{"formula": "alpha-strontium aluminate", "xc": "G₀W₀@r²SCAN, before the exciton", "calculated band gap by G0W0, before the exciton [eV]": 7.33}
{"formula": "Ruddlesden-Popper strontium orthotitanate", "xc": "G₀W₀@r²SCAN, before the exciton", "calculated band gap by G0W0, before the exciton [eV]": 4.01}
{"formula": "In3GaO6", "sg": "R-3", "xc": "G₀W₀@r²SCAN, before the exciton", "calculated band gap by G0W0, before the exciton [eV]": 3.35}
{"formula": "BaSr2MgSi2O8", "sg": "P-3m1", "xc": "G₀W₀@r²SCAN, before the exciton", "calculated band gap by G0W0, before the exciton [eV]": 7.85}
{"formula": "Mg6TiO8", "sg": "Fm-3m", "xc": "G₀W₀@r²SCAN, before the exciton", "calculated band gap by G0W0, before the exciton [eV]": 6.78}
{"formula": "ZnBeTe2", "sg": "I-42d", "xc": "G₀W₀@r²SCAN, before the exciton", "calculated band gap by G0W0, before the exciton [eV]": 3.16}
{"formula": "CaZrGeO5", "sg": "P-1", "xc": "G₀W₀@r²SCAN, before the exciton", "calculated band gap by G0W0, before the exciton [eV]": 6.44}
{"formula": "alpha-LiFeO2-type lithium indium oxide", "xc": "G₀W₀@r²SCAN, before the exciton", "calculated band gap by G0W0, before the exciton [eV]": 3.92}
{"formula": "SrCaGe", "sg": "Pnma", "xc": "G₀W₀@r²SCAN, before the exciton", "calculated band gap by G0W0, before the exciton [eV]": 1.02}
{"formula": "BeAl2SiN4", "sg": "Pmn21", "xc": "G₀W₀@r²SCAN, before the exciton", "calculated band gap by G0W0, before the exciton [eV]": 7.25}
{"formula": "ordered Ba1.5Sr1.5BiN", "sg": "P63/mmc", "xc": "G₀W₀@r²SCAN, before the exciton", "calculated band gap by G0W0, before the exciton [eV]": 1.50}
{"formula": "yttrium oxytungstate", "sg": "P212121", "xc": "G₀W₀@r²SCAN, before the exciton", "calculated band gap by G0W0, before the exciton [eV]": 5.28}
{"formula": "CaTiGeO5", "sg": "C2/c", "xc": "G₀W₀@r²SCAN, before the exciton", "calculated band gap by G0W0, before the exciton [eV]": 5.01}
{"formula": "ZrSnO4", "sg": "P2/c", "xc": "G₀W₀@r²SCAN, before the exciton", "calculated band gap by G0W0, before the exciton [eV]": 5.71}
{"formula": "Ba2CdTe3", "sg": "Pnma", "xc": "G₀W₀@r²SCAN, before the exciton", "calculated band gap by G0W0, before the exciton [eV]": 2.69}
{"formula": "rock-salt calcium telluride", "xc": "G₀W₀@r²SCAN, before the exciton", "calculated band gap by G0W0, before the exciton [eV]": 3.23}
{"formula": "lithium borocarbide", "sg": "P63/mmc", "xc": "G₀W₀@r²SCAN, before the exciton", "calculated band gap by G0W0, before the exciton [eV]": 1.72}
{"formula": "C17H17O2N", "sg": "P-1", "xc": "G₀W₀@r²SCAN, before the exciton", "calculated band gap by G0W0, before the exciton [eV]": 5.09}
{"formula": "wurtz-stannite AgCd2GaS4", "xc": "G₀W₀@r²SCAN, before the exciton", "calculated band gap by G0W0, before the exciton [eV]": 2.44}
{"formula": "Ba3Sr4O7", "sg": "Immm", "xc": "G₀W₀@r²SCAN, before the exciton", "calculated band gap by G0W0, before the exciton [eV]": 4.49}
{"formula": "MgSiO3", "sg": "P-1", "xc": "G₀W₀@r²SCAN, before the exciton", "calculated band gap by G0W0, before the exciton [eV]": 7.84}
{"formula": "SrAlSiN3", "sg": "P21", "xc": "G₀W₀@r²SCAN, before the exciton", "calculated band gap by G0W0, before the exciton [eV]": 5.36}
{"formula": "Ba3Hf2O7", "sg": "I4/mmm", "xc": "G₀W₀@r²SCAN, before the exciton", "calculated band gap by G0W0, before the exciton [eV]": 5.71}
{"formula": "BaAl2GeS6", "sg": "P1", "xc": "G₀W₀@r²SCAN, before the exciton", "calculated band gap by G0W0, before the exciton [eV]": 4.62}